Simulation summary

SnGeSeS (Pm) / rVV10 / enthalpy of formation: -0.43 eV atom⁻¹
NiAgCu2 (I-4m2) / PET-OMat-S (machine-learned potential) / enthalpy of formation: 0.12 eV atom⁻¹
Sr3HfNb2O9 (Cmmm) / rSCAN (remark: doubtful: it includes the strain energy of another functional's geometry) / enthalpy of formation: -3.25 eV atom⁻¹
ScInN2 (P3m1) / PBE (remark: doubtful: it includes the strain energy of another functional's geometry) / enthalpy of formation: -0.77 eV atom⁻¹
HfSnSiGeO8 (Cm) / PBE / enthalpy of formation: -2.22 eV atom⁻¹
ZrSnSSe3, nanosheet / SevenNet-l3i5 (machine-learned potential) / enthalpy of formation: -0.85 eV atom⁻¹
Bi2Br3I3 (Cm) / LDA (remark: doubtful: it includes the strain energy of another functional's geometry) / enthalpy of formation: -0.91 eV atom⁻¹
HfTiTaNbB8 (Pmmm) / PBE (remark: doubtful: it includes the strain energy of another functional's geometry) / enthalpy of formation: -0.86 eV atom⁻¹